Computed values

BiSb₃S₂Te₄ (Cm, no. 8), neutral vacant Te site (site 3 of 4), 30-atom cell, from the pure elements | PBE+D3 (remark: doubtful: it includes the strain energy of another functional's geometry) | E_f: 1.48 eV
ZnO (F-43m), (110) surface, 6.5 Å film | HSE06@PBE | computed energy gap: 2.95 eV; vs experiment: bulk ZnO (zinc blende, F-43m): band gap 3.27 eV